compound & space group & case & method & lattice parameter a [Å] & unit-cell parameter b [Å] & lattice parameter c [Å] & ρ [g/cc] & average nearest-neighbor distance ⟨d$_{NN}$⟩ [Å] & min. Ru–1NN distance [Å] \\
\hline
RuPtO$_{4}$ & Cmmm, no. 65 & 6 GPa & r2SCAN & 6.327 & 6.336 & 3.122 & 9.559 & 1.948 & 1.927 \\